{"formula": "hcp aluminium", "sg": "P63/mmc", "case": "-0.5% (0001) biaxial strain", "xc": "DFT (r2SCAN)", "minimum optical phonon frequency ω_min at the Γ point (imaginary modes negative) [cm⁻¹]": 160.5}